First-principles data

[hybrid DFT (HSE06)] monoclinic LiAl(NH2)4 (P2_1/c, no. 14), nitrogen monovacancy, site 4e at 0.21 0.54 0.23 (remark: further charges may be stable): charge-state transition level (+1/0) referenced to the VBM = 3.52 eV, donor ionization energy (+1/0) = 1.48 eV
[r2SCAN+rVV10 with HSE06 band edges] tetragonal HgZnTe2 (P-4m2, no. 115), aluminum on the zinc site: charge-state transition level (+1/0) referenced to the VBM = 0.96 eV, donor ionization energy (+1/0) = 0.00 eV
[hybrid DFT (HSE06)] BeO (P42/mnm), interstitial Be (remark: further charges may be stable): charge-state transition level (-3/-4) referenced to the VBM = 8.17 eV, charge-state transition level (-3/-4) under the CBM = 0.97 eV
[DD-RSH-CAM] InGaN2 (I-42d), interstitial H: charge-state transition level (+1/0) referenced to the VBM = 1.59 eV, donor ionization energy (+1/0) = 0.01 eV